We ran r²SCAN on a slab model of the (10-10) surface of Fe3Al (triiron aluminide) (~9 Å slab cut parallel to {10-10} of the hexagonal parent structure, with Ni occupying the outermost Fe sites) and found that its density of states within about 0.2 eV of the Fermi level is 0.777 states/eV per atom, its spin polarisation near the Fermi level is -50.63 % and its largest spin moment on one atom is 2.679 μB. We ran HSE06 on the (101) facet of intermetallic HfPd4Zn5 (P4/mmm, No. 123) (9.1 Å thick layer) and found that its density of states within about 0.2 eV of the Fermi level is 0.358 states/eV per atom. We ran GGA-PBEsol on a neutral In vacancy (next to 1 As and 3 Sb) in InAlAsSb (R3m) (32-atom cell) (remark: doubtful) and found that its net spin moment of the cell is 0.210 μB and its largest spin moment on one atom is 0.022 μB. When SrPt2Si (P3212) is calculated with r2SCAN+SOC, the density of states within about 0.4 eV of the Fermi level is 0.362 states/eV per atom. When a 2D sheet of In2Ga2Se5Te (Cm, No. 8) (1L) is calculated with rVV10 (remark: doubtful), the ionization potential is 5.79 eV. When the (110) surface of PdAuIn2 (P4/mmm) (7.0 Å film) is calculated with r2SCAN+SOC (remark: doubtful: it includes the strain energy of another functional's geometry), the surface energy is 0.61 J/m2. When a neutral arsenic antisite on the copper site in calcium copper arsenide (CaCuAs) (I4_1md, No. 109) (periodic cell with 30 atoms) is calculated with HSE03, the density of states within about 0.4 eV of the Fermi level is 0.137 states/eV per atom. We ran GGA-PBEsol on Ag2Se2S (C2/m, No. 12) and found that its density of states within about 0.4 eV of the Fermi level is 0.377 states/eV per atom. When rhenium incorporated on the titanium sublattice in antiferrodistortive strontium titanate (1 of 8 replaced) is calculated with PBEsol+SOC (remark: doubtful: the moment doesn't fit the electron count, so bands are partly filled on this k-mesh), the net spin moment of the cell is 2.538 μB, the largest spin moment on one atom is 1.498 μB and the largest orbital moment on one atom, in size is 0.143 μB. We ran r²SCAN on PbGeSi14C4 (P1) and found that its density is 3.581 g/cm³, its mean distance to the nearest neighbour is 2.108 Å, its lattice constant a is 6.225 Å, its lattice constant b is 7.220 Å, its lattice constant c is 8.158 Å and its mean distance from Ge to its 4 nearest neighbours is 2.165 Å. When intermetallic Y4Ag3Zn (P4/mmm, No. 123) is calculated with GGA-PBEsol, the formation energy is -0.35 eV/atom. We ran GGA-PBEsol on Sn substituting for In in Sc2InC (R-3m) (1 in 7) and found that its substitution energy is -0.59 eV.